Task: estimate the r2SCAN+rVV10 result for a film of V2GaC(0001) (P6_3/mmc) on GaAs(111)B (F-43m) (remark: this method failed a lab check: work of separation).
Answer: work of separation 3.46 J/m²

Q: What does r2SCAN+rVV10 give for a film of NbSe2(0001) (P6_3/mmc) on CoSi(100) (P2_13), lattice match 2?
A: The work of separation is 1.38 J/m², the shortest distance across is 2.32 Å and the contact potential is 1.20 eV.

Q: What does r²SCAN give for the (10-17) surface of NbW9 (R-3m)?
A: The work function is 4.52 eV.

Task: estimate the r2SCAN+rVV10 result for a film of SrCl2(111) (Fm-3m) on Er2O2Se(0001) (P-3m1).
Answer: work of separation 0.316 J/m², shortest distance across 2.90 Å and interface dipole 0.0621 eV

Q: What does r²SCAN give for high tridymite (silicon dioxide)?
A: The energy of formation is -3.00 eV/atom.
In experiments on SiO2 (low quartz, P3121), the formation enthalpy is -910.86 kJ/mol, or -3.1468 eV/atom (298.15 K, fluorine combustion calorimetry).

Task: estimate the r2SCAN+rVV10 with HSE06 band edges result for VH2(110) (Fm-3m)/BAs(110) (F-43m) (remark: this method failed a lab check: a barrier's change between two metals on one substrate).
Answer: electron barrier 1.37 eV and hole barrier 0.383 eV

Q: What does r2SCAN+rVV10 with HSE06 band edges give for CaF2(111) (Fm-3m) deposited on RbHoO2(10-11) (R-3m), lattice match 3 (remark: 4f levels left out)?
A: The valence offset (film less substrate) is -3.27 eV and the conduction offset (film less substrate) is 1.16 eV.

Q: What does r2SCAN+rVV10 with HSE06 band edges give for MgO(100) (Fm-3m) deposited on Bi2Te2S(0001) (R-3m)?
A: The valence offset (film less substrate) is -1.01 eV and the conduction offset (film less substrate) is 5.45 eV.

Q: What does r2SCAN+rVV10 give for P-3m1 MgI2(0001) on P-62m CaAgAs(10-10)?
A: The work of separation is 0.344 J/m² and the shortest distance across is 2.97 Å.

Task: estimate the r2SCAN+rVV10 result for P-3m1 La2O2S(0001) on P-3m1 Ac2O3(0001).
Answer: work of separation 2.08 J/m², shortest distance across 2.42 Å and interface dipole 0.318 eV

Task: estimate the r2SCAN+rVV10 result for a film of ZnSe(100) (F-43m) on SiO2(110) (I-42d).
Answer: shortest distance across 1.84 Å

Task: estimate the r2SCAN+rVV10 result for a film of Au(110) (Fm-3m) on TlBr(110) (Pm-3m).
Answer: shortest distance across 2.69 Å and interface dipole 0.365 eV

Q: What does r2SCAN+rVV10 with HSE06 band edges give for Ta2N(10-10) (P-31m)/Si2N2O(110) (Cmc2_1) (remark: this method failed a lab check: a barrier's change between two metals on one substrate)?
A: The electron barrier is 3.49 eV and the hole barrier is 3.16 eV.

Task: estimate the r2SCAN+rVV10 result for a film of BaCO3(001) (Pnma) on 4H SiC(0001)A.
Answer: work of separation 1.66 J/m², shortest distance across 1.81 Å and interface dipole -3.70 eV

Q: What does r²SCAN give for δ-WN (P-6m2)?
A: The mass that the first step takes up as Ni is 29.7 %.

Task: estimate the r2SCAN+rVV10 result for a film of ZnS(110) (F-43m) on AlGaN2(100) (Pmc2_1) [wurtzite (11-20)].
Answer: work of separation 0.934 J/m², shortest distance across 1.96 Å and interface dipole 0.388 eV

Task: estimate the r2SCAN+rVV10 result for WTe3O12 (#167).
Answer: net moment 0.00 μB/atom

Q: What does r2SCAN+rVV10 with HSE06 band edges give for La2SiO5(100) (P2_1/c) deposited on In2O3(100) (Ia-3)?
A: The valence offset (film less substrate) is 0.139 eV and the conduction offset (film less substrate) is 3.78 eV.

Q: What does r2SCAN+rVV10 give for P4/nmm LiOH(001) on P213 ZrOS(100)?
A: The work of separation is 1.20 J/m², the shortest distance across is 1.98 Å and the interface dipole is -2.49 eV.

Q: What does r2SCAN+rVV10 give for Fm-3m CaSe(100) on Pm-3m SrZrO3(100)?
A: The shortest distance across is 2.36 Å and the interface dipole is 1.94 eV.

Q: What does r2SCAN+rVV10 with HSE06 band edges give for Fm-3m SrCl2(111) on P63/mmc WS2(0001), fit 2?
A: The valence offset (film less substrate) is -2.79 eV and the conduction offset (film less substrate) is 2.36 eV.

Task: estimate the r2SCAN+rVV10 with HSE06 band edges result for LiF(100) (Fm-3m) deposited on LaOBr(001) (P4/nmm).
Answer: valence offset (film less substrate) -1.49 eV and conduction offset (film less substrate) 5.34 eV

Q: What does GGA-PBEsol give for W2Mo2Re (I4/mmm)?
A: The volume is 15.3 Å³/atom.

Q: What does r2SCAN+rVV10 give for a film of MoO2(100) (P4_2/mnm) on AgAlTe2(103) (I-42d), lattice match 2 (remark: this method failed a lab check: work of separation)?
A: The work of separation is 1.18 J/m².

Task: estimate the r2SCAN+rVV10 result for C2/m TaSb2(001) on P63mc AlN(10-10), fit 2 (remark: this method failed a lab check: work of separation).
Answer: work of separation 2.78 J/m²

Task: estimate the r2SCAN+rVV10 with HSE06 band edges result for ErSb(100) (Fm-3m)/CdS(10-10) (P6_3mc) (remark: this method failed a lab check: a barrier's change between two metals on one substrate; 4f levels left out).
Answer: electron barrier 0.257 eV and hole barrier 1.93 eV

Q: What does r2SCAN+rVV10 with HSE06 band edges give for Hf(0001) (P6_3/mmc)/CeO2(111) (Fm-3m) (remark: this method failed a lab check: a barrier's change between two metals on one substrate)?
A: The electron barrier is 0.683 eV and the hole barrier is 2.79 eV.

Task: estimate the r2SCAN+rVV10 result for a film of YOF(01-12) (R-3m) on Si(111) (Fd-3m), lattice match 2.
Answer: shortest distance across 1.69 Å

Q: What does r2SCAN+rVV10 with HSE06 band edges give for P-31m PbSb2O6(11-20) on P63/mmc MoTe2(0001)?
A: The valence offset (film less substrate) is -1.91 eV and the conduction offset (film less substrate) is 0.101 eV.

Task: estimate the r2SCAN+rVV10 result for Fd-3m Si(111) on Pbam Ca2SnO4(010).
Answer: work of separation 2.51 J/m², shortest distance across 1.64 Å and interface dipole 0.117 eV

Q: What does r2SCAN+rVV10 with HSE06 band edges give for CdP2(010) (Pna2_1) deposited on GeAsSe(001) (Pnna)?
A: The valence offset (film less substrate) is 1.74 eV and the conduction offset (film less substrate) is 1.58 eV.

Task: estimate the r2SCAN+rVV10 with HSE06 band edges result for Na2S(110) (Fm-3m) deposited on KCl(100) (Fm-3m).
Answer: valence offset (film less substrate) 2.49 eV and conduction offset (film less substrate) -0.523 eV